crystal  symmetry  case  functional  remark  result
Ta2MoRe  Fm-3m  -  MACE-MPA-0 (machine-learned potential)  -  volume 17 Å³/atom
SrGa$_{2}$ (strontium digallide)  P6/mmm, No. 191  +4.5% [1$\bar{1}$00] uniaxial strain, lateral dimensions fixed  r2SCAN  doubtful  total energy per atom referenced to zero strain 18.11 meV atom⁻¹